Simulation summary

Q: What does PBEsol give for RuCo2PtAl4 (Cmmm, No. 65) ((001) biaxial strain, ε_∥ = -1.5%, ε_⊥ = 0)?
A: The average distance from each atom to its closest neighbor is 2.484 Å, the distance from ruthenium to the closest atom in its first coordination shell is 2.525 Å and the maximum distance from Ru to its first-shell neighbors is 2.525 Å.

Q: What does rev-vdW-DF2 give for BP (Fmm2) (on the lattice of BAs)?
A: The average distance from each atom to its closest neighbor is 1.954 Å and the mean distance d_avg of the 3 nearest atoms from the P site is 1.956 Å.

Task: estimate the PBEsol result for spinel mercury chromium sulfide (-3% [110] uniaxial strain, lateral dimensions fixed).
Answer: average distance from each atom to its closest neighbor 2.376 Å, distance from sulfur to the closest atom in its first coordination shell 2.355 Å and maximum distance from S to its first-shell neighbors 2.468 Å

Task: estimate the PBEsol result for Fe4CoNi5 (P4/mmm, No. 123) (lattice parameters set to Fe4CoPt5 values).
Answer: average distance from each atom to its closest neighbor 2.642 Å and mean distance d_avg of the 12 nearest atoms from the Ni site 2.662 Å

Task: estimate the LDA result for Cu3Sn (P-6m2) (on the lattice of Au3Sn).
Answer: average distance from each atom to its closest neighbor 2.633 Å and mean distance d_avg of the 12 nearest atoms from the Cu site 2.896 Å

Task: estimate the PBEsol result for FePdNi2 (Pmm2, No. 25) (+0.75% shear, axes [010] and [100]).
Answer: average distance from each atom to its closest neighbor 2.496 Å, distance from nickel to the closest atom in its first coordination shell 2.444 Å and maximum distance from Ni to its first-shell neighbors 2.672 Å

Q: What does PBEsol give for δ-hafnium nitride (remark: doubtful)?
A: The average distance from each atom to its closest neighbor is 2.253 Å.

Q: What does PBE give for ordered In0.5Ga0.5As (P3m1, No. 156) (lattice parameters set to InGaP2 values)?
A: The average distance from each atom to its closest neighbor is 2.442 Å and the mean distance d_avg of the 4 nearest atoms from the As site is 2.487 Å.

Task: estimate the PBE result for SnSi2 (Imma, No. 74) (+3% shear, axes [100] and [001]).
Answer: average distance from each atom to its closest neighbor 2.452 Å, distance from tin to the closest atom in its first coordination shell 2.618 Å and maximum distance from Sn to its first-shell neighbors 2.809 Å

Task: estimate the PBEsol result for GeSi2O6 (C222, No. 21) ((001) biaxial strain, ε_∥ = -1.5%, ε_⊥ = 0).
Answer: average distance from each atom to its closest neighbor 1.621 Å, distance from silicon to the closest atom in its first coordination shell 1.604 Å and maximum distance from Si to its first-shell neighbors 1.612 Å

Q: What does PBEsol give for Ca3SnO (Pm-3m, No. 221) (lattice parameters set to Sr3SnO values)?
A: The average distance from each atom to its closest neighbor is 2.756 Å and the mean distance d_avg of the 2 nearest atoms from the Ca site is 2.545 Å.

Task: estimate the PBE result for CoNiSi4 (C2/m, No. 12) ((010) biaxial strain, ε_∥ = -4.5%, ε_⊥ = 0).
Answer: average distance from each atom to its closest neighbor 2.232 Å, distance from silicon to the closest atom in its first coordination shell 2.214 Å and maximum distance from Si to its first-shell neighbors 2.643 Å

Task: estimate the PBE result for MoZrCrN3 (P3m1, No. 156) (lattice parameters set to HfZrCrN3 values).
Answer: average distance from each atom to its closest neighbor 2.158 Å and mean distance d_avg of the 6 nearest atoms from the Mo site 2.241 Å

Q: What does PBEsol give for WVSn2S8 (C2/m) (+1.5% uniaxial strain along [010], other dimensions held)?
A: The average distance from each atom to its closest neighbor is 2.396 Å, the distance from tin to the closest atom in its first coordination shell is 2.605 Å and the maximum distance from Sn to its first-shell neighbors is 2.650 Å.

Q: What does LDA give for an isolated sheet of Mo3S4Se2 (biaxially strained in plane by -1%)?
A: The average distance from each atom to its closest neighbor is 2.397 Å, the geometric thickness (center to center of the outermost atoms) is 3.292 Å, the distance from selenium to the closest atom in its first coordination shell is 2.491 Å and the maximum distance from Se to its first-shell neighbors is 2.496 Å.

Task: estimate the PBEsol result for BaCaHf2O6 (P4/mmm, No. 123) (lattice parameters set to BaPbHf2O6 values).
Answer: average distance from each atom to its closest neighbor 2.222 Å and mean distance d_avg of the 12 nearest atoms from the Ca site 2.882 Å